Formula & Symmetry & Case & Theory & Substitution energy E_sub [eV] \\
\hline
Pt7Al & Fm-3m & Ga substituting for Al, 1 in 4 & BEEF-vdW & 0.84 \\